First-principles data

Calculations on gaseous Se(OiPr)2 (name: diisopropoxoselenium) with ωB97M-V//ωB97X-D3(BJ) yield a Se 4p share of the orbital emptied by vertical ionization of 82 %, a O 2p share of the orbital emptied by vertical ionization of 12 % and a root-mean-square radius of the orbital emptied by vertical ionization of 1.6 Å.